First-principles data

Calculations on CdSe (P42/mnm) with PBE0 yield a calculated smallest direct gap of 2.127 eV. In experiments on CdSe (P63mc), the band gap is 1.7 eV (300 K).